Simulation summary

crystal & space group & system & theory & result \\
\hline
magnesium aluminum tin nitride MgAl2SnN4 & I-42m, #121 & - & DFT (r2SCAN) & lattice thermal conductivity in its best direction at 300 K by the Boltzmann equation in r2SCAN 78.98 W/(m K); rise in the lattice thermal conductivity in r2SCAN at 300 K with one isotope of each element 10.4 % \\
Rb2PtO2 & Immm & temperature: 300 & DFT (r2SCAN) & lattice thermal conductivity in its best direction at 300 K by the Boltzmann equation in r2SCAN 14.32 W/(m K); mean lattice thermal conductivity with one isotope of each element at 300 K by the Boltzmann equation in r2SCAN 6.00 W/(m K); share of the heat-carrying phonons' scattering that is by four-phonon collisions at 300 K by the Boltzmann equation in r2SCAN 19.0 %; free path beyond which half of the heat is carried at 300 K by the Boltzmann equation in r2SCAN 10.2 nm; lattice thermal conductivity along a at 300 K by the Boltzmann equation in r2SCAN 14.32 W/(m K); lattice thermal conductivity along b at 300 K by the Boltzmann equation in r2SCAN 2.15 W/(m K) \\